Computed values

We ran r2SCAN+rVV10 on hexafluoroacetylacetone (enol) adsorbed on bare W(110) (coverage 0.88 per nm², intact) and found that its min. d(C–W), adsorbate C to surface W is 2.18 Å, its min. d(F–W), adsorbate F to surface W is 2.52 Å, its min. d(O–W), adsorbate O to surface W is 2.00 Å, its maximum change in C–O bond length upon adsorption is 0.178 Å, its largest change in C–C bond distance upon adsorption is 0.115 Å and its maximum change in C–F bond length upon adsorption is 0.053 Å.